Computed values

crystal & symmetry & case & method & remark & result \\
\hline
water-induced Ge–Si bond scission in aqueous GeH2(SiH3)-SiH3 (a molecular model of SiGe) & - & 6 further explicit waters, in pure water, direct path with no adduct & PBE0-D3(BJ)/SMD//B3LYP-D4 & this method missed its lab check; the change with temperature is unreliable; rough, as its top isn't a saddle; ωB97M-V's barriers for Ge and SiGe are far above those from measured etch rates & log10 k (Eyring, per bond, k in s⁻¹, 80 °C, pure water) -16.2; log10 k (Eyring, per bond, k in s⁻¹, 160 °C, pure water) -12.4 \\
OsAl & Pm-3m & free-standing (110) nanofilm (thickness 2.33 nm), 11 atomic layers & RPBE on rescaled r²SCAN geometries & this method missed its lab check on elements' work functions & electron work function 4.73 eV \\
substitutional Mn on the Co site at the coincidence-site-lattice interface between Si-terminated CoSi2(111) and bilayer graphene & - & one solute atom per 1.10 nm², matched at 3:7 surface cells, rotated by 10.9°, graphene strained by 0.1% and 0.1% & RPBE+D4 & not checked against measurements; an idealized interface, with no sites tried inside the graphene & solute segregation energy to the energetically preferred site from a substitutional site in bulk CoSi2 (negative if bound) -0.34 eV \\
zinc-blende GaP & F-43m & Si on Ga's site next to Si on Ga's site, charge 0, Cs symmetry, local vibrational mode: the highest of 6, shared by the defect's Si and Si & PBEsol at r²SCAN's lattice & the structure may be metastable in r2SCAN & harmonic vibrational frequency (64-site supercell, single k-point) 500 1/cm \\